Simulation summary

[transition-state theory on r2SCAN+rVV10] (101) surface of α-cristobalite SiO2 with 4.9 Q³ silanols per nm², reaction O-H* + GeCl4 + NH3 → O-GeCl3* + NH3·HCl (first ligand exchange), in-plane supercell area of 1.63 nm² (remark: this method missed its lab check on barriers; the products lie above the transition state): log10 of the rate constant of crossing the barrier in s⁻¹ (from the adsorbed state, 100 °C) = 8.5, log10 of the rate constant of crossing the barrier in s⁻¹ (from the adsorbed state, 200 °C) = 9.0, log10 of the rate constant of crossing the barrier in s⁻¹ (from the adsorbed state, 300 °C) = 9.3, log10 of the rate constant of crossing the barrier in s⁻¹ (from the adsorbed state, 400 °C) = 9.5